Calculated properties

r²SCAN predicts that TiTaNiPd (P4mm) (remark: metallic, and in good metals electrons carry most of the heat) has a K/G of 2.39, a longitudinal sound velocity of 5.19 km s⁻¹, a sound velocity v_T (shear mode) of 2.69 km s⁻¹, a Debye sound velocity v_D of 3.01 km s⁻¹, a Debye temp. of 364 K and a lower limit of lattice thermal conductivity of 0.97 W/(m·K).

r²SCAN gives Rh4AlSi3 (R3) a DOS(E_F) of 0.60 per eV per atom.

r²SCAN predicts that HfZrCo2 (P4/mmm) has a Re ε_r at 633 nm wavelength of 9.0 and an imaginary part of the dielectric constant at a wavelength of 633 nm of 15.

r²SCAN+rVV10 gives NH4TlCl3 (P1) a H 1s orbital occupancy per atom of 0.5, a VBM-referenced center of mass of the occupied H 1s partial DOS of -7.77 eV, a Cl 3p orbital occupancy per atom of 5.5 and a VBM-referenced center of mass of the occupied Cl 3p partial DOS of -1.47 eV.

r²SCAN predicts that Mg2Rh5AuB2 (P4/mbm) has a B NQCC (absolute value) of 0.601 MHz and a highest nuclear quadrupole resonance frequency of boron of 0.308 MHz.

r²SCAN + SOC predicts that CsCaCuBr4 (P21/m) has a spin-splitting energy ΔE (VB) of 0.00 meV, a valence-band linear Rashba/Dresselhaus spin-splitting coefficient of 0.00 eV Å, an energy separation of the spin-split conduction bands of 0.00 meV and a conduction-band spin-splitting coefficient α of 0.00 eV Å.

r²SCAN gives BaNiGe (P213) (remark: metallic, and in good metals electrons carry most of the heat) a K/G of 2.24, a longitudinal sound velocity of 3.99 km s⁻¹, a sound velocity v_T (shear mode) of 2.11 km s⁻¹, a Debye sound velocity v_D of 2.36 km s⁻¹, a Debye temp. of 245 K and a lower limit of lattice thermal conductivity of 0.56 W/(m·K).

r²SCAN gives Sc3FeC4 (Immm) an interband imaginary permittivity ε″ at 0.5 eV of 29, an interband imaginary permittivity ε″ at 0.75 eV of 22, an interband imaginary permittivity ε″ at 1 eV of 20, an interband imaginary permittivity ε″ at 1.25 eV of 21, an interband imaginary permittivity ε″ at 1.5 eV of 15 and an interband imaginary permittivity ε″ at 2 eV of 16.

r²SCAN + SOC gives Li2PtTeO6 (Pnn2) a spin-splitting energy ΔE (VB) of 34 meV, a valence-band linear Rashba/Dresselhaus spin-splitting coefficient of 0.16 eV Å, an energy separation of the spin-split conduction bands of 4 meV and a conduction-band spin-splitting coefficient α of 0.07 eV Å.

r²SCAN gives Nb8Au (I4/mmm) an average volume of niobium atoms by Bader partitioning of 17.3 Å3 and an average volume of gold atoms by Bader partitioning of 22.8 Å3.

r²SCAN gives Zn4Ga2Al3 (P3m1) a volume per atom of 15.9 A^3/atom.

r²SCAN+U predicts that Na2CuGaF7 (C2/c) has a total magnetic moment per atom of 0.00 μB per atom.

r²SCAN gives alpha-nickel sulphide (P63/mmc) a total magnetic moment per atom of 0.00 μB per atom.

r²SCAN gives LaMgCuGa2 (I-4m2) a lanthanum electric field gradient (V_zz) of 9.18 ×10²¹ V/m², a La quadrupolar asymmetry parameter η_Q of 0.00, a La NQCC (absolute value) of 45.7 MHz, a highest nuclear quadrupole resonance frequency of lanthanum of 9.80 MHz, a magnesium electric field gradient (V_zz) of -0.67 ×10²¹ V/m² and a Mg quadrupolar asymmetry parameter η_Q of 0.00.

r²SCAN predicts that Cu3Ag (C2/m) has a ρλ along the worst axis of 7.90 ×10⁻¹⁶ Ω m².

r²SCAN predicts that MoCo3Ga2 (P4/mmm) has an elastic shear modulus of 97.6 GPa, a Young's modulus (Y) of 246 GPa, a Poisson's ratio of 0.26, a crystallographic density D_x of 9.32 g cm⁻³, an inverse volume compressibility of 172 GPa and an elastic anisotropy (universal index) of 1.1.